DFT results

Compound  Symmetry  System  Functional  Remark  Surface energy γ [J/m^2]
hexagonal Mg6Sr2Zn3(10-10) slab  P-62m  22.1 Å slab  r2SCAN+D3(BJ)-ATM  doubtful: it includes the strain energy of another functional's geometry  0.77
SrAu2Zn2  I4/mmm  (100) surface, 8.4 Å film  r²SCAN  -  0.89
tetragonal Br4F2Rb2V(100) slab  I4/mmm  11.2 Å slab  MACE-MPA-0 (machine-learned potential)  -  0.06
Hf2S3  C2/m  (010) surface, 5.3 Å film  PBEsol  -  0.78
rhombohedral ordered Rb2Se0.5Te0.5(11-20) slab  R-3m  11.6 Å slab  r²SCAN  -  0.21
trigonal ordered NaNbSe1.5S0.5(11-20) slab  P3m1  8.7 Å slab  r²SCAN  -  0.94
trigonal Br6CdCsY(11-20) slab  P312  14.3 Å slab  PET-OMAD-S (machine-learned potential)  -  0.14
tetragonal Al3Ni2Pd(110) slab  P4/mmm  6.2 Å slab  HSE06  doubtful: it includes the strain energy of another functional's geometry  1.60
ScIn4N5  Cm  (010) surface, 3.5 Å film  HSE06  -  1.27
tetragonal Ca2Mg5Y(100) slab  I4/mmm  8.0 Å slab  LDA  doubtful: it includes the strain energy of another functional's geometry  0.77
monoclinic ordered Mg0.25Cd0.75S0.25Se0.75(010) slab  Cm  10.6 Å slab  HSE06  -  0.33
HgZnTe2  I-42d  (110) surface, 6.7 Å film  r2SCAN+rVV10  -  0.36
tetragonal FeMnTi2(110) slab  P4/mmm  4.1 Å slab  PBEsol  -  2.63
trigonal IrPdRu(11-20) slab  P3m1  4.1 Å slab  LDA  doubtful: it includes the strain energy of another functional's geometry  3.37
tetragonal CrMoTa4(110) slab  P4/mmm  11.2 Å slab  r²SCAN  -  2.72
monoclinic AgCl7Rb2(010) slab  C2/m  10.3 Å slab  r²SCAN  -  0.15